According to HISS, the point defect $\mathrm{B_{i}}$ in alpha-quartz silica (space group P3$_2$21) (net spin 1 μB at charge +2 and 0 μB at charge +1, in a metastable form at charge +1) (remark: one charge is never the lowest (negative U); one vibration describes it poorly; such values missed their lab check) has a Huang Rhys factor (charge +2, from the geometry of charge +1) of 79, an effective phonon energy (charge +2, along the +2/+1 configuration coordinate) of 41 meV, a Huang Rhys factor (charge +1, from the geometry of charge +2) of 77, an effective phonon energy (charge +1, along the +2/+1 configuration coordinate) of 30 meV, an emission width at 0 K (electron capture at charge +2) of 0.56 eV and an emission width at 0 K (hole capture at charge +1) of 0.68 eV. At the hybrid DFT (HSE06) level, the point defect $\mathrm{O_{Sb}}$ in gallium antimonide (net spin 0 μB at charge +1 and 1 μB at charge 0) (remark: one charge is never the lowest (negative U); one vibration describes it poorly; such values missed their lab check) shows a Huang Rhys factor (charge +1, from the geometry of charge 0) of 36, an effective phonon energy (charge +1, along the +1/0 configuration coordinate) of 11 meV, a Huang Rhys factor (charge 0, from the geometry of charge +1) of 17, an effective phonon energy (charge 0, along the +1/0 configuration coordinate) of 10 meV and an emission width at 0 K (electron capture at charge +1) of 0.05 eV. At the DD-r²SCAN level, the point defect $\mathrm{Mg_{Hf}}$ in polar orthorhombic hafnium oxide (space group Pca2$_1$) (net spin 0 μB at charge 0 and 1 μB at charge -1) (remark: one charge is never the lowest (negative U); one vibration describes it poorly; from an extrapolated curve; such values missed their lab check) shows a Huang Rhys factor (charge 0, from the geometry of charge -1) of 40. According to HISS, the point defect $\mathrm{Ir_{Zr}}$ in baddeleyite (zirconia) (net spin 0 μB at charge -1 and 1 μB at charge -2) (remark: a lower electronic state was found; one charge is never the lowest (negative U); one vibration describes it poorly; from an extrapolated curve; such values missed their lab check) has a Huang Rhys factor (charge -2, from the geometry of charge -1) of 100. According to DFT (r2SCAN), the ($\mathrm{Si_{C}}$ + $\mathrm{Mg_{Si}}$) complex in 4H-silicon carbide (space group P6$_3$mc) (on the quasi-cubic site of C and the quasi-cubic site of Si, net spin 1 μB at charge +3 and 2 μB at charge +2) (remark: it has rearranged away from the named sites; one charge is never the lowest (negative U); one vibration describes it poorly; such values missed their lab check) has a Huang Rhys factor (charge +3, from the geometry of charge +2) of 19, an effective phonon energy (charge +3, along the +3/+2 configuration coordinate) of 19 meV, a Huang Rhys factor (charge +2, from the geometry of charge +3) of 25, an effective phonon energy (charge +2, along the +3/+2 configuration coordinate) of 23 meV, an emission width at 0 K (electron capture at charge +3) of 0.29 eV and an emission width at 0 K (hole capture at charge +2) of 0.27 eV. According to HISS, the ($\mathrm{F_{i}}$ + $\mathrm{S_{Ge}}$) complex in germanium (net spin 1 μB at charge 0 and 0 μB at charge -1) (remark: one charge is never the lowest (negative U); it has rearranged away from the named sites; one vibration describes it poorly; from an extrapolated curve; such values missed their lab check) has a Huang Rhys factor (charge -1, from the geometry of charge 0) of 28. At the HISS level, the point defect $\mathrm{Cl_{O}}$ in cuprite (cuprous oxide) (net spin 0 μB at charge +1 and 1 μB at charge 0) (remark: it has rearranged away from the named sites; one charge is never the lowest (negative U); one vibration describes it poorly; from an extrapolated curve; such values missed their lab check) shows a Huang Rhys factor (charge 0, from the geometry of charge +1) of 45. At the DFT (r2SCAN) level, the ($\mathrm{v_{N}}$ + $\mathrm{B_{Si}}$) complex in β-silicon nitride (on the N site with 3 Si neighbours at a mean 1.73 Å, net spin 1 μB at charge -1 and 0 μB at charge -2) (remark: one charge is never the lowest (negative U); the pair isn't bound at some charges; one vibration describes it poorly; such values missed their lab check) shows a Huang Rhys factor (charge -1, from the geometry of charge -2) of 41, an effective phonon energy (charge -1, along the -1/-2 configuration coordinate) of 41 meV, a Huang Rhys factor (charge -2, from the geometry of charge -1) of 33, an effective phonon energy (charge -2, along the -1/-2 configuration coordinate) of 50 meV and an emission width at 0 K (hole capture at charge -2) of 0.55 eV. At the DD-r²SCAN level, the point defect $\mathrm{F_{As}}$ in gallium arsenide (net spin 1 μB at charge +1 and 0 μB at charge 0) (remark: one charge is never the lowest (negative U); it has rearranged away from the named sites; one vibration describes it poorly; from an extrapolated curve; such values missed their lab check) shows a Huang Rhys factor (charge +1, from the geometry of charge 0) of 70. At the DD-r²SCAN level, the point defect $\mathrm{Al_{i}}$ in aluminum nitride (net spin 0 μB at charge +3 and 1 μB at charge +2, in a metastable form at charge +2) (remark: one charge is never the lowest (negative U); one vibration describes it poorly; such values missed their lab check) shows a Huang Rhys factor (charge +3, from the geometry of charge +2) of 46, an effective phonon energy (charge +3, along the +3/+2 configuration coordinate) of 36 meV, an effective phonon energy (charge +2, along the +3/+2 configuration coordinate) of 31 meV and an emission width at 0 K (hole capture at charge +2) of 0.47 eV. According to DFT (r2SCAN), the point defect $\mathrm{Ni_{Y}}$ in C-type yttrium oxide (on the Y site with 6 O neighbours at a mean 2.28 Å, net spin 2 μB at charge -1 and 1 μB at charge -2, in a metastable form at charge -2) (remark: one vibration describes it poorly; from an extrapolated curve; such values missed their lab check) has a Huang Rhys factor (charge -2, from the geometry of charge -1) of 71. According to DFT (r2SCAN), a vacancy of Hf in HfZrO4 (space group Pc) (net spin 0 μB at charge -2 and 1 μB at charge -3, in a metastable form at charge -3) (remark: one charge is never the lowest (negative U); one vibration describes it poorly; from an extrapolated curve; such values missed their lab check) has a Huang Rhys factor (charge -2, from the geometry of charge -3) of 22 and a Huang Rhys factor (charge -3, from the geometry of charge -2) of 83. According to HISS, the ($\mathrm{Si_{i}}$ + $\mathrm{As_{Si}}$) complex in silicon (net spin 0 μB at charge +1 and 1 μB at charge 0) (remark: it has rearranged away from the named sites; one vibration describes it poorly; such values missed their lab check) has a Huang Rhys factor (charge +1, from the geometry of charge 0) of 22, an effective phonon energy (charge +1, along the +1/0 configuration coordinate) of 13 meV, a Huang Rhys factor (charge 0, from the geometry of charge +1) of 29, an effective phonon energy (charge 0, along the +1/0 configuration coordinate) of 15 meV, an emission width at 0 K (electron capture at charge +1) of 0.06 eV and an emission width at 0 K (hole capture at charge 0) of 0.07 eV. At the DFT (r2SCAN) level, the point defect $\mathrm{Mg_{Ge}}$ in hexagonal germanium dioxide (net spin 0 μB at charge 0 and 1 μB at charge -1, in a metastable form at charge -1) (remark: it has rearranged away from the named sites; one vibration describes it poorly; such values missed their lab check) shows a Huang Rhys factor (charge 0, from the geometry of charge -1) of 84, an effective phonon energy (charge 0, along the 0/-1 configuration coordinate) of 24 meV, an effective phonon energy (charge -1, along the 0/-1 configuration coordinate) of 27 meV and an emission width at 0 K (hole capture at charge -1) of 0.55 eV. According to hybrid DFT (HSE06), the ($\mathrm{v_{Ga}}$ + $\mathrm{Hf_{Ga}}$) complex in monoclinic gallium oxide (on the Ga site with 4 O neighbours at a mean 1.84 Å and the Ga site with 4 O neighbours at a mean 1.84 Å, net spin 2 μB at charge +2 and 1 μB at charge +1) (remark: one charge is never the lowest (negative U); the pair isn't bound at some charges; one vibration describes it poorly; such values missed their lab check) has a Huang Rhys factor (charge +2, from the geometry of charge +1) of 62, an effective phonon energy (charge +2, along the +2/+1 configuration coordinate) of 20 meV, a Huang Rhys factor (charge +1, from the geometry of charge +2) of 79 and an effective phonon energy (charge +1, along the +2/+1 configuration coordinate) of 30 meV. At the DFT (r2SCAN) level, P on O's site in wurtzite ZnO (space group P63mc) (net spin 0 μB at charge +1 and 1 μB at charge 0) (remark: one charge is never the lowest (negative U); the spin is unsure; a lower electronic state was found; one vibration describes it poorly; from an extrapolated curve; such values missed their lab check) shows a Huang Rhys factor (charge 0, from the geometry of charge +1) of 79. According to DFT (r2SCAN), the point defect $\mathrm{Cl_{P}}$ in gallium phosphide (net spin 1 μB at charge +1 and 0 μB at charge 0) (remark: one charge is never the lowest (negative U); one vibration describes it poorly; from an extrapolated curve; such values missed their lab check) has a Huang Rhys factor (charge +1, from the geometry of charge 0) of 100. At the DD-r²SCAN level, the point defect $\mathrm{Se_{Zn}}$ in zinc selenide (net spin 0 μB at charge 0 and 1 μB at charge -1) (remark: a lower electronic state was found; one vibration describes it poorly; such values missed their lab check) shows a Huang Rhys factor (charge 0, from the geometry of charge -1) of 83, an effective phonon energy (charge 0, along the 0/-1 configuration coordinate) of 12 meV, a Huang Rhys factor (charge -1, from the geometry of charge 0) of 100, an effective phonon energy (charge -1, along the 0/-1 configuration coordinate) of 10 meV and an emission width at 0 K (hole capture at charge -1) of 0.24 eV.